Mg3HgZn4Se8 (P3m1) / DFT-r2SCAN / mean atomic volume: 25 Å³/atom
Pd3Ag (Pm-3m) / DFT-r2SCAN / mean atomic volume: 15 Å³/atom
Au1 Br2 Cl4 Fr2 Sc1 (#139) / PET-MAD-S 1.6 (machine-learned potential) / elastic constant C44: 6.97 GPa / Voigt-Reuss-Hill Poisson ratio ν_VRH: 0.292
Cd1 S2 Se4 Zn5 (#1) / DFT-r2SCAN / calculated band gap Eg: 1.9 eV
In1 Mg2 Sr1 Zn1 (#107) / DFT-r2SCAN / mean atomic volume: 26 Å³/atom
Lu2O2Te (P-3m1), +1% biaxial strain in the (10-10) plane, other dimensions held / PET-OMat-S (machine-learned potential) / lowest ω_opt(Γ) (< 0 if imaginary): 93.65 1/cm
Sr2CN2Cl2 (C2/m) / HSE06+BSE / lowest direct exciton binding energy: 1.472 eV / energy of the first bright exciton: 5.177 eV / RI at 589 nm (incl. excitons): 1.887
ordered Cd0.375Mg0.625S0.75Se0.25 (#156) / DFT-r2SCAN / calculated density: 3.422 g/cm³ / ⟨dNN⟩: 2.492 Å / lattice parameter a: 4.111 Å / unit-cell parameter c: 26.82 Å / ⟨d⟩ from the Mg site to its 4 NNs: 2.492 Å